{"formula": "Cu4SnP10", "sg": "#160", "xc": "r2SCAN meta-GGA", "max. thickness-shear k² [%]": 0.2, "max. e31,f (clamped film) [C m⁻²]": 0.29, "(e31,f²/ε)_max [GPa]": 0.64}
{"formula": "Bi3CoO7", "sg": "#40", "xc": "r²SCAN+U", "max. thickness-shear k² [%]": 2.0, "max. e31,f (clamped film) [C m⁻²]": 0.60, "(e31,f²/ε)_max [GPa]": 1.2}
{"formula": "FeInTeO6", "sg": "#102", "xc": "r²SCAN+U and HSE06", "max. thickness-shear k² [%]": 0.2, "max. e31,f (clamped film) [C m⁻²]": 0.20, "(e31,f²/ε)_max [GPa]": 0.33}
{"formula": "Ba3SrN2F2", "sg": "#8", "xc": "r2SCAN meta-GGA", "max. thickness-shear k² [%]": 26.9, "max. e31,f (clamped film) [C m⁻²]": 2.03, "(e31,f²/ε)_max [GPa]": 9.6}
{"formula": "YCuSc4S8", "sg": "#160", "xc": "r2SCAN meta-GGA", "max. thickness-shear k² [%]": 0.3, "max. e31,f (clamped film) [C m⁻²]": 0.13, "(e31,f²/ε)_max [GPa]": 0.13}
{"formula": "Sr3Ta6Si4O26", "sg": "P-62m", "xc": "r2SCAN meta-GGA", "max. thickness-shear k² [%]": 4.6, "max. e31,f (clamped film) [C m⁻²]": 1.35, "(e31,f²/ε)_max [GPa]": 6.7}
{"formula": "chalcopyrite MgSiP2", "sg": "I-42d", "xc": "r2SCAN meta-GGA", "max. thickness-shear k² [%]": 1.1, "max. e31,f (clamped film) [C m⁻²]": 0.31, "(e31,f²/ε)_max [GPa]": 1.1}
{"formula": "Sc2AlMoO6", "sg": "#146", "xc": "r²SCAN+U and HSE06", "max. thickness-shear k² [%]": 1.8, "max. e31,f (clamped film) [C m⁻²]": 0.63, "(e31,f²/ε)_max [GPa]": 3.2}
{"formula": "Cu2MoSe4", "sg": "#121", "xc": "r²SCAN+rVV10 and r²SCAN", "max. thickness-shear k² [%]": 0.5, "max. e31,f (clamped film) [C m⁻²]": 0.08, "(e31,f²/ε)_max [GPa]": 0.08}
{"formula": "ZnS", "sg": "#156", "xc": "r2SCAN meta-GGA", "max. thickness-shear k² [%]": 0.5, "max. e31,f (clamped film) [C m⁻²]": 0.14, "(e31,f²/ε)_max [GPa]": 0.3}
{"formula": "Be4TeO7", "sg": "F-43m", "xc": "r2SCAN meta-GGA", "max. thickness-shear k² [%]": 0.0, "max. e31,f (clamped film) [C m⁻²]": 0.00, "(e31,f²/ε)_max [GPa]": 0}
{"formula": "MgMnGa4Se8", "sg": "#81", "xc": "r²SCAN+rVV10 and HSE06", "max. thickness-shear k² [%]": 0.7, "max. e31,f (clamped film) [C m⁻²]": 0.16, "(e31,f²/ε)_max [GPa]": 0.33}